r2SCAN+U gives MgCoSnF6 (P312, #149) a volume per atom of 13.9 Å3/atom.
r2SCAN gives La8Sn5Te (I-4, #82) a volume per atom of 33.8 Å3/atom.
r2SCAN gives Dy3CuSnS7 (P6_3, #173) a volume per atom of 21.2 Å3/atom.
r2SCAN predicts that Pd8Al2Sb (Imm2, #44) has a volume per atom of 15.6 Å3/atom.
r2SCAN+rVV10 gives Na2TbPuTe4 (P2/m, #10) a volume per atom of 31.8 Å3/atom.
r2SCAN+rVV10 predicts that Sr6As2PI3 (C2/m, #12) has a volume per atom of 35.0 Å3/atom.
r2SCAN predicts that TiCuGe (I4/mmm, #139) has a volume per atom of 14.4 Å3/atom.
r2SCAN+rVV10 predicts that K4Sb3 (Cmcm, #63) has a volume per atom of 39.3 Å3/atom.